Calculated properties

the aqueous cleavage of the Si-O bond of SiF3-OSi(OH)3 (a cluster model of SiO2) by HF, 1 further explicit water, etchant at 1 mol/L, associative path by DLPNO-CCSD(T)/CBS//B3LYP-D4 plus ωB97M-V/SMD solvation (remark: this method missed its lab check; rough, as its top isn't a saddle) => Gibbs energy barrier at 25 °C (largest rise from the reactants or any minimum reached first) 43.2 kJ/mol, log10 of the Eyring rate per bond in s⁻¹ (25 °C, 1 mol/L of etchant) 5.2